Formula	Symmetry	Case	Functional	Remark	ΔE_sub [eV]
AlB2-type VB2	P6/mmm	Fe substituting for V, 1 in 8	DFT (PBE)	-	2.26
wurtzite indium nitride	-	Ge replacing N (Ge_N), substituted fraction x = 1/18	PBE+D3	doubtful: it includes the strain energy of another functional's geometry	2.78
GeS	-	Br substituting for S in a sheet, 1 in 16	DFT (PBE)	-	0.88
CdZn2S2Se	P3m1	Au substituting for Zn (next to 3 S and 1 Se), 1 in 8	DFT (PBE)	doubtful: it includes the strain energy of another functional's geometry	2.57
rhombohedral TaSiC₂	#160	P replacing C (P_C) (next to 3 Si and 1 Ta), substituted fraction x = 1/14	PET-MAD-S 1.6 (machine-learned potential)	-	0.17
tetragonal MoPO₅	#85	Ge replacing P (Ge_P), substituted fraction x = 1/4	DFT (PBEsol)	-	2.25
orthorhombic NbTa₃N₄	#25	Zr replacing Ta (Zr_Ta) (site 2 of 3), substituted fraction x = 1/12	DFT (PBE)	-	-0.20
tetragonal GaAlZnSe₄	#82	Ge replacing Ga (Ge_Ga), substituted fraction x = 1/5	DFT (PBEsol)	-	1.68